According to PET-OMAD-S (machine-learned potential), Ta substituting for Nb (site 4 of 4) in Nb4Se7Te (P3m1) (1 in 12) (remark: doubtful: it includes the strain energy of another functional's geometry) has a substitution energy of 0.1 eV. At the PBE+D3(BJ) level, Si substituting for Ga (next to 1 In and 3 Se) in In2Ga2Se3Te (P3m1) (1 in 8) (remark: doubtful) shows a substitution energy of 1.5 eV. At the PET-MAD-S 1.6 (machine-learned potential) level, Al substituting for Cd in hcp Cd (P63/mmc) (1 in 36) shows a substitution energy of 0.6 eV. At the LAK level, I substituting for Cl (9-fold site) in BaSrF2Cl2 (Imma) (1 in 8) (remark: doubtful: it includes the strain energy of another functional's geometry) shows a substitution energy of 1.9 eV. According to DFT-r2SCAN, the Bi_Ge defect (next to 1 Ge and 3 Sn) in ordered Sn₀.₂₅Ge₀.₇₅ (R3m, rhombohedral) (1/21 substitution) (remark: doubtful: it includes the strain energy of another functional's geometry) has a substitution energy of 1.1 eV. At the DFT-r2SCAN level, the Nb_Sn defect in SnPtS₂Se₂ (P3m1, trigonal) (1/4 substitution) (remark: doubtful: it includes the strain energy of another functional's geometry) shows a substitution energy of -1.5 eV. At the DFT-PBE level, the P_O defect (site 3 of 8) in LaScTa₂O₈ (P1, triclinic) (1/16 substitution) (remark: doubtful: it includes the strain energy of another functional's geometry) shows a substitution energy of 6.4 eV. At the PET-OMat-S (machine-learned potential) level, the Ge_Al defect in AlN (1/18 substitution) shows a substitution energy of 3.2 eV.